Calculations on La$_{2}$Pt$_{3}$Ge$_{4}$Si (P$\bar{4}$m2, no. 115) with r2SCAN yield an intraband plasma frequency of 3.70 eV, an RMS Fermi velocity of 5.39 ×10⁵ m/s, a λ × ρ$_{0}$ of 20.7 ×10⁻¹⁶ Ω m², a min. plasma freq. of 2.72 eV, a max. plasma freq. of 4.10 eV and an electrical resistivity times electron mean free path (ρ·λ) for transport along the best axis of 17.5 ×10⁻¹⁶ Ω m². Calculations on Ba$_{2}$CuZn$_{2}$ (C2/m, no. 12) with r2SCAN yield a compression modulus of 26 GPa. With r2SCAN, we obtain for Ca$_{2}$Ni$_{2}$Zn (Immm, no. 71) a mean Bader charge on calcium atoms of 1.27 e, a mean Bader charge on nickel atoms of -1.01 e and a mean Bader charge on zinc atoms of -0.52 e. With r2SCAN, we obtain for TbGa$_{6}$ (P4/nbm, no. 125) a density ρ of 7.26 g/cm^3. With r2SCAN+U, we obtain for AgCoMnCl$_{6}$ (P$\bar{3}$1c, no. 163) a site-resolved magnetic moment (Ag) of -0.19 μB, a site-resolved magnetic moment (Co) of 2.67 μB and a site-resolved magnetic moment (Mn) of 4.20 μB. With r2SCAN, we obtain for Y$_{6}$Ni$_{2}$Ru (Immm, no. 71) a reflectivity for light of wavelength 450 nm of 53 %, a reflectivity for light of wavelength 550 nm of 54 %, a reflectivity for light of wavelength 633 nm of 56 % and a reflectivity for light of wavelength 650 nm of 56 %. Calculations on Na$_{2}$Fe$_{2}$OSe$_{2}$ (I4/mmm, no. 139) with r2SCAN yield a NN Fe–O separation of 2.04 Å, a NN Na–O separation of 2.51 Å and a NN Fe–Se separation of 2.73 Å. Calculations on Mg$_{2}$SnNb$_{2}$O$_{8}$ (C2/c, no. 15) with r2SCAN yield a heat of formation of -2.66 eV atom⁻¹. With r2SCAN, we obtain for Ca$_{7}$VN$_{6}$ (Pbcn, no. 60) a vanadium 3d occupation number per atom of 3.3, a barycentre of the filled part of the V 3d band referenced to the valence band edge E$_{v}$ of -4.59 eV, a nitrogen 2p occupation number per atom of 4.7 and a barycentre of the filled part of the N 2p band referenced to the valence band edge E$_{v}$ of -3.45 eV. Calculations on Ca$_{2}$Pd$_{3}$GaAl$_{4}$ (P$\bar{4}$m2, no. 115) with r2SCAN yield a magnitude of the Ga quadrupole coupling constant of 17.3 MHz and a maximum gallium nuclear quadrupole resonance (NQR) frequency of 8.65 MHz. With r2SCAN+rVV10, we obtain for BaAg$_{2}$CrSe$_{4}$ (I222, no. 23) a magnetisation μ$_{0M}$ of 0.12 T and a Fermi-level spin polarization of 81 %. Calculations on BaMg$_{2}$Au (Cmcm, no. 63) with r2SCAN (remark: metallic, and in good metals electrons carry most of the heat) yield a Pugh's ductility index (B/G) of 1.78, a longitudinal acoustic velocity of 3.16 km s⁻¹, a transverse wave speed c$_{T}$ of 1.79 km s⁻¹, an average speed of sound of 1.99 km s⁻¹, a Debye temperature T$_{D}$ of 194 K and a minimum lattice thermal conductivity of 0.40 W/(m K). With r2SCAN shifted to the HSE06 gap, we obtain for Ba8In6O17 (C2/m) an index of refraction at 589 nm along a principal axis tilted 44° from a of 2.04, a n (E ∥ b, λ = 589 nm) of 2.17 and a principal refractive index at 589 nm (axis inclined 44° to c) of 2.20. Calculations on Fe$_{7}$Ti$_{5}$O$_{18}$ (P1, no. 1) with r2SCAN+U yield an electron DOS effective mass of 13 m_0, an effective density of states for electrons at room temperature of 1.2e+21 cm⁻³, a splitting between the lowest CB and the next like-spin CB of 0.03 eV, an energy separation to the opposite-spin conduction band minimum of 0.54 eV, a m$_{h}$* of 13 m_0 and a valence-band density-of-states effective mass of 5.8 m_0. Calculations on Tl(HF)$_{2}$(AsF$_{6}$)F$_{2}$ (P2$_{1}$/c, no. 14) with r2SCAN+rVV10 shifted to the HSE06 gap yield a n(589 nm, E ⊥ ab) of 1.52, a n (E ∥ b, λ = 589 nm) of 1.52 and a refractive index n$_{a}$ at 589 nm of 1.55. Calculations on CuB2C8N8 (C2/m) with r2SCAN+rVV10 yield a calculated minimum direct energy gap of 1.64 eV.